First-principles data

Task: estimate the ωB97M-V//r2SCAN+rVV10 result for the reaction La* + 3 Cl* + H2(g) → La vacancy + LaHCl2(g) + HCl(g) at a top La atom (originally bonded to 8 Cl) on LaCl3(10-10) (1.96 nm² cell) (remark: r2SCAN+rVV10 missed its lab check on which materials etch).
Answer: overall reaction energy, normalised to the number of atoms removed 7.82 eV

Task: estimate the r2SCAN result for the (10$\bar{1}$1) facet of tantalum mononitride (space group No. 189) (ε-phase structure, 17.1 Å slab, relaxed in the 1×1 cell, cut between atomic planes 0.53 Å apart, with N outermost on both sides, for the N atom 0.83 Å below the outermost atom) (remark: r2SCAN probably overstates the clean faces' magnetism).
Answer: outward relaxation relative to the bulk-terminated position 0.02 Å, in-plane displacement from the bulk position 0.06 Å, QTAIM atomic charge -1.65 e and minimum N-Ta distance 2.012 Å

Q: What does r2SCAN ΔSCF on r2SCAN+rVV10 geometries give for a surface Al atom (bonded to 7 Al, and to Cl and Ta of the adsorbate; 0.3 Å above the adsorbate-free surface's top heavy atom) beside the adsorbed product of the step TaCl5 → TaCl4* + Cl* on clean Al(111) (at a coverage of 0.91/nm²) (remark: its lab check passed, but had no case like this; the product may have lower forms)?
A: The Al 2p3/2 BE (vs. E$_F$, one-point calibration to experiment) is 73.18 eV, the Al 2p3/2 relative binding energy (substrate line set to zero) is 0.53 eV, the initial-state part of BE(Al 2p3/2) − BE(substrate Al 2p3/2) is 0.49 eV and the Al 2p3/2 XPS shift due to final-state effects, measured from the substrate's own peak is 0.04 eV.

Q: What does LAK on r2SCAN geometries give for a Zn atom (bonded to 4 O at 1.92 to 2.05 Å) in In-Zn-O in the amorphous phase (In:Zn at. ratio 1:3) (quenched structure 6, no defects) (remark: such values missed their lab check; a learned potential made the glass)?
A: The ⁶⁷Zn quadrupole coupling constant (C_Q) is -17.4 MHz.

Task: estimate the LAK on r2SCAN geometries result for SiC (polytype 3C, space group F-43m, dopant Be, Si-site dopant occupancy 6.25%, concentration 3.0×10²¹ cm⁻³) (without spin-orbit coupling, r2SCAN cell size and shape kept as before doping, periodically spaced neutral dopants, local point group -43m) (remark: not checked against measurements; another form is close in energy, and other methods may prefer it; one dopant per cell can't show mixed charge states).
Answer: free-hole density normalized to the dopant density (p/N$_{dop}$) 2

Task: estimate the r2SCAN on r2SCAN+rVV10 geometries result for intact adsorbed NF3 on fluorine-terminated m-HfO$_2$(001) with a bridging F density of 7.6 nm⁻² (at a coverage of 0.95/nm²) (remark: one of several forms of this termination; the surface is metastable, as it has a lower form; at best metastable, as a reacted form is lower).
Answer: change in vacuum level on adsorption (after minus before) -0.27 eV

Task: estimate the PBEsol result for the band of the N-H stretch of NH bonded to Mo and N (mixed with the symmetric N-H stretch of weakly hydrogen-bonded NH2 bonded to N; one mode per cell) at the reacting site after the step O-MoCl4* + N2H4 → O-MoCl3(NHNH2)* + HCl (earlier: MoCl5 binds at O-H and loses Cl as HCl) on (101)-oriented alpha-cristobalite SiO$_2$ with 4.9 Q3 Si-OH surface sites per nm² (A$_{cell}$ = 1.6 nm²) (remark: such values missed their lab check in r2SCAN+rVV10; the product may have lower forms).
Answer: harmonic frequency 3324 1/cm

Task: estimate the HISS result for an O vacancy near the o-HfO$_2$(100)/a-SiO$_2$ interface (5.0 Å into the amorphous SiO2 from interface 1, total charge 0, reaction: Si-Si + H2O → Si-OH + H-Si) (remark: one path at one site in one model; may include a change elsewhere in the stack; the start differs between HSE06 and r2SCAN; not checked against measurements).
Answer: initial-state energy, E$_{IS}$, with the lone neutral site and H$_2$O in the gas phase as the energy zero -0.26 eV

Task: estimate the optB88-vdW//rev-vdW-DF2 result for the dissociation of adsorbed CH$_3$CH$_2$I into C$_2$H$_5$* and I* on Ru(0001) bearing 1.3 2,4-dimethylpentadienyl per nm² (1.59 nm² cell, dmpd: 2,4-dimethylpentadienyl) (remark: the same calculation in rev-vdW-DF2 missed its lab check on clean surfaces' barriers; further bonds break past the saddle).
Answer: activation energy from the adsorbed reactant 0.18 eV and reverse E$_a$ relative to isolated adsorbed products 1.64 eV

Task: estimate the r2SCAN result for Ti diffusion along the Σ11 [1$\bar{1}$0] symmetric tilt boundary with a (113) boundary plane in fcc Rh (remark: this method missed its lab check).
Answer: diffusion activation energy along [1$\bar{1}$0], including any defect formation 2.32 eV, diffusion activation energy along [33$\bar{2}$], including any defect formation 3.25 eV, activation energy in the easiest direction minus the bulk value -1.41 eV and difference between grain-boundary and bulk activation energies plus segregation energy (lowest-barrier direction) -1.45 eV

Q: What does r2SCAN+rVV10 give for the etch step (*Ge)2(*SiH)Ge• + F2(g) → (*Ge)2(*SiH)GeF + F(g) (the dangling bond taking F from F2) on H-terminated Si$_{0.5}$Ge$_{0.5}$(100)-(2×1) with one H per dimer atom (1.22 nm² slab model) (remark: this method missed its lab check on barriers; no saddle was found; one random arrangement of the alloy; semilocal DFT tends to lower or remove radicals' barriers)?
A: The kinetic barrier from the starting point of the reaction pathway is 0.00 eV.

Q: What does rev-vdW-DF2 give for Al(CH3CH(CH2)CH3)I2 adsorbed on Al/Cu-terminated θ-CuAl2(101) (remark: this method missed its lab check; some starts fell apart, so it may be short-lived)?
A: The adsorption energy, with more negative values meaning stronger binding is -1.93 eV and the formation energy referenced to solid Al and gas-phase CH$_4$, HI and H$_2$ is -1.33 eV.